With r²SCAN, we obtain for Ta2W3Mo2 (R-3m) (-2% biaxial strain in the (0001) plane) a lattice constant a of 4.416 Å, a lattice constant c of 19.94 Å, a density of 16.34 g/cm³, a mean distance to the nearest neighbour of 2.705 Å, a shortest distance from Ta to its first shell of neighbours of 2.707 Å and a longest distance from Ta to its first shell of neighbours of 3.177 Å.
With PET-OMAD-S (machine-learned potential), we obtain for La3Ru2Ge3 (C2/m, #12) a volume of 22.6 Å³/atom.
Calculations on HfZr7C4O (R3m, #160) with GGA-PBEsol yield a bulk modulus of 161 GPa.
With optPBE-vdW, we obtain for SrMnIrAs2 (F222, #22) (+1.6% axial strain along [001] at fixed cross-section) a net moment of 0.00 μB/atom.
With HSE06+D3, we obtain for SbN9 (R-3, #148) (at 1 GPa) an onset of strong absorption (10 per μm) of 4.767 eV, a reflectance at 589 nm of 12.62 %, a refractive index at 589 nm of 2.102, an extinction coefficient at 589 nm of 0.000, a refractive index at 193 nm of 1.825 and an extinction coefficient at 193 nm of 1.153.
Calculations on Ti2FeIr2PdTl2 (P-4m2, #115) with r²SCAN yield a bulk modulus of 190 GPa.
Calculations on Cu3As2O8 (P-1) (-2.25% uniaxial strain along [100]) with PBEsol+DMFT (remark: not the ground state) yield a largest lasting moment of a d shell in the paramagnet of 0.893 μB and a largest instantaneous moment of a d shell of 0.955 μB.
With HSE, we obtain for TiNiGe (P-62m) (+1.6% biaxial strain in the (10-10) plane) a density of states within about 0.2 eV of the Fermi level of 0.313 states/eV per atom.